Computed values

Compound & Space group & Case & Theory & Unit-cell parameter a [angstrom] & Lattice parameter b [angstrom] & c-axis lattice parameter [angstrom] & Crystal density [g cm⁻³] & avg. NN distance r$_{NN}$ [angstrom] & Smallest first-neighbour distance of tellurium [angstrom] \\
\hline
VMo$_2$WTe$_8$ & Pm & -1.2% (001) biaxial strain & PBE+D3(BJ) & 6.243 & 3.428 & 13.23 & 8.507 & 2.710 & 2.658 \\